Computed values

Formula & Space group & Case & Theory & Formation energy E$_f$ [eV] \\
\hline
LiC & No. 71 & neutral Li$_{\mathrm{i}}$, 32-atom cell, Li-rich & PBE & 0.52 \\